Computed values

- PdNiGe2 (Pmn2_1, no. 31), +1% uniaxial strain along [001]: DFT-PBE density of states N(E) averaged over approximately E_F ± 0.2 eV 0.318 states/eV per atom
- Fe3Ni2 (C2/m, no. 12), -1.5% uniaxial strain along [001]: DFT-PBEsol theoretical E_gap 0.0 eV